r2SCAN+rVV10 predicts that Sr-site Ti (Ti_Sr) (10-fold site) in V2Sr3O8 in #166 (on 1 of 6 sublattice sites) has an energy of substitution of 3.84 eV.
LDA gives the (001) surface of BaAsF in #63 (10.8 Å thick film) a DOS near E_F (about ±0.2 eV) of 0.169 states/eV per atom.
r2SCAN predicts that Ta-site Mo (Mo_Ta) (next to 3 Ge, 5 Si, 2 Ta and 2 Ti) in Ti6Ta2Si5Ge3 in #6 (on 1 of 4 sublattice sites) has a lattice constant a of 8.723 Å, a b of 3.583 Å, a c lattice constant of 8.818 Å, an average bond length at the dopant site (12 nearest neighbors) of 2.820 Å and a change in average atomic volume of -0.587 %.
MACE-MPA-0 (machine-learned potential) gives a neutral Mg antisite on the P site (Mg_P) in a sheet of MgCaP2Se6 (30-atom supercell, elemental reference states) a formation enthalpy of 0.86 eV.
DD-RSH-CAM gives Ge2ZrTiO6 in #160 a computed largest E_g near the Fermi energy of 4.134 eV and a computed HOMO-LUMO gap of 4.134 eV.
BLYP gives a neutral vacant Ta site (Va_Ta) in WTaSi4 in #12 (cell size N_atoms = 36) a DOS near E_F (about ±0.4 eV) of 0.306 states/eV per atom.
r2SCAN gives a neutral Ru antisite on the P site (Ru_P) in FeRuCaP2 in #119 (25-atom supercell, elemental reference states) (remark: doubtful: it includes the strain energy of another functional's geometry) a formation enthalpy of 3.27 eV.
HSEsol gives V2LaSi2C in #123 a DOS near E_F (about ±0.4 eV) of 0.384 states/eV per atom.
PET-OMat-S+D3(BJ) (machine-learned potential) predicts that Te-site Sb (Sb_Te) (site 5 of 5) in Zn3Be3SeTe5 in #156 (on 1 of 15 sublattice sites) has an energy of substitution of 1.25 eV.
PET-OMat-S (machine-learned potential) gives a neutral Se vacancy (site 2 of 2) in TiPt2S2Se4 in P-3m1 (36-atom cell, from the pure elements) (remark: doubtful: it includes the strain energy of another functional's geometry) a formation enthalpy of 1.54 eV.
r2SCAN gives Ti3Tl3Cs6Br16Cl2 in #107 (dopants far apart) a total spin magnetic moment of the cell of 3 μB and a highest spin magnetic moment among all atomic sites of 0.908 μB.
PBEsol gives Co-site Li (Li_Co) in beta-AlCo (on 1 of 16 sublattice sites) a DOS near E_F (about ±0.4 eV) of 0.456 states/eV per atom.
PBEsol predicts that Al2CuMo in #65 has a DOS near E_F (about ±0.4 eV) of 0.397 states/eV per atom.
MACE-MPA-0 (machine-learned potential) gives SnZr2 in #62 a volume of 22.5 Å³/atom.
HSE12s gives the (100) surface of Au6RuHf2 in #12 (12.0 Å thick film) a vacuum work function of 4.32 eV.
PBEsol+DMFT gives V3MoS8 in #1 a largest long-lived d-shell local moment in the paramagnetic state of 0.545 μB and a largest instantaneous d-shell magnetic moment of 1.842 μB.
HISS gives a (010) thin film of InBi2SbTe6 (ca. 10 Å thick, in the ordered crystal's own setting, outermost Sb sites occupied by V) a highest spin magnetic moment among all atomic sites of 2.733 μB.
PBEsol predicts that a neutral Fe antisite on the Co site (Fe_Co) in NiPtCo2Fe4 in #123 (cell size N_atoms = 32) has a DOS near E_F (about ±0.4 eV) of 1.174 states/eV per atom, a spin polarization near E_F of -24.27 %, a total spin magnetic moment of the cell of 58.47 μB and a highest spin magnetic moment among all atomic sites of 2.636 μB.
PBEsol predicts that SnPb4STe4 in #8 has a lattice constant a of 7.716 Å, a b of 4.456 Å, a c lattice constant of 18.35 Å, a crystallographic density D_x of 7.922 g/cm³, a nearest-neighbor distance averaged over all atoms of 3.118 Å and a cell angle beta (conventional cell) of 98.06 degrees.
HSEsol predicts that InAgZr2 in #123 has a DOS near E_F (about ±0.4 eV) of 0.653 states/eV per atom.
PBEsol gives Cu8Si in I4/mmm a volume of 11.4 Å³/atom.
MACE-MPA-0 (machine-learned potential) predicts that PbZr2SrBa2O9 in #164 has a ΔE_f of -2.85 eV atom⁻¹.
DD-RSH-CAM gives orthorhombic Bi2SiO5 in #36 a computed largest E_g near the Fermi energy of 4.928 eV and a computed HOMO-LUMO gap of 4.928 eV.
HSE06 gives a neutral Pd vacancy in CaPd2Ag4 in I4/mmm (28-atom cell) a DOS near E_F (about ±0.4 eV) of 0.261 states/eV per atom.
LDA gives the (11-20) surface of Cu2MgBa in #166 (9.0 Å thick film) a vacuum work function of 3.12 eV.
r2SCAN gives the (100) surface of Sr2IrNiO6 in I4/m (8.2 Å film) a nearest-neighbor distance averaged over all atoms of 2.006 Å, a vertical distance between the film's topmost and bottommost nuclei of 7.593 Å and a minimum nearest-neighbour distance of 1.786 Å.
HSE06 gives the (100) surface of RuYSi in #129 (14.6 Å thick film) a DOS near E_F (about ±0.2 eV) of 0.555 states/eV per atom.
r2SCAN+rVV10 predicts that a neutral Ac vacancy in a sheet of AcPtI (24-atom cell, from the pure elements) has a formation enthalpy of 4.44 eV.
DD-r2SCANH predicts that a neutral vacant Sc site (Va_Sc) (site 2 of 4) in AlIn3Sc4N8 in #160 (cell size N_atoms = 48) (remark: doubtful: the moment doesn't fit the electron count, so bands are partly filled on this k-mesh) has a computed largest E_g near the Fermi energy of 1.965 eV, a computed HOMO-LUMO gap of 0.000 eV, a total spin magnetic moment of the cell of 1.889 μB and a highest spin magnetic moment among all atomic sites of 0.387 μB.
HSE06 predicts that the (110) surface of RuWTaTi in #99 (4.4 Å thick film) has a vacuum work function of 4.57 eV.
PBEsol predicts that a neutral interstitial B atom (B_i) in PdCo3 in #123 (Pd-rich case, periodic cell with 32 atoms) has a formation enthalpy of -0.05 eV.
HSE06 gives a neutral interstitial Cu atom (Cu_i) in Ge5Si in #5 (cell size N_atoms = 48) a computed largest E_g near the Fermi energy of 0.981 eV and a computed HOMO-LUMO gap of 0.000 eV.